DFT results

Q: What does DFT-r2SCAN give for Al3BS6 (Pmn2_1)?
A: The density is 2.16 g/cm³, the energy above competing phases is 79 meV/atom and the cohesive energy is 4.45 eV/atom.

Task: estimate the r2SCAN+rVV10 result for Ti6Ru6GeAsP4 (P-62m).
Answer: density 7.65 g/cm³, cohesive energy 6.04 eV/atom and states at Fermi level 0.62 per eV per atom

Task: estimate the DFT-r2SCAN result for Co3ZnTlSb12 (R-3).
Answer: density 7.89 g/cm³, cohesive energy 2.87 eV/atom and states at Fermi level 0.439 per eV per atom

Q: What does DFT-r2SCAN give for BaYInWO6 (R3m)?
A: The density is 7.03 g/cm³, the energy above competing phases is 122 meV/atom and the cohesive energy is 6.09 eV/atom.

Task: estimate the DFT-r2SCAN result for Ru8Al4Ge3Si6 (C2/c).
Answer: density 7.32 g/cm³ and cohesive energy 5.56 eV/atom

Task: estimate the r2SCAN+rVV10 result for YScSnSe4 (R3m).
Answer: density 5.06 g/cm³, energy above competing phases 110 meV/atom and cohesive energy 4.78 eV/atom

Q: What does DFT-r2SCAN give for C40 VSi2 (P6222)?
A: The density is 4.75 g/cm³, the energy above competing phases is -115 meV/atom, the cohesive energy is 5.13 eV/atom and the states at Fermi level is 0.52 per eV per atom.
In experiments on it, the density is 4.62 g/cm³ (C40).

Task: estimate the r2SCAN+U result for CdV4O9 (P4/n).
Answer: density 4.51 g/cm³ and energy above competing phases 23 meV/atom

Task: estimate the r2SCAN+U result for K3Ni5O10 (Cm).
Answer: density 4.32 g/cm³ and energy above competing phases 1 meV/atom

Q: What does DFT-r2SCAN give for Sc2GaAl5 (I4mm)?
A: The density is 3.53 g/cm³, the energy above competing phases is 48 meV/atom, the cohesive energy is 4.05 eV/atom and the states at Fermi level is 0.40 per eV per atom.

Q: What does r2SCAN+rVV10 give for (C2H6)(CH4)(HCl)2(PBrF2) (P1)?
A: The density is 1.60 g/cm³, the energy above competing phases is 44 meV/atom and the cohesive energy is 3.48 eV/atom.

Q: What does DFT-r2SCAN give for TmHO (F-43m)?
A: The density is 8.97 g/cm³ and the energy above competing phases is -27 meV/atom.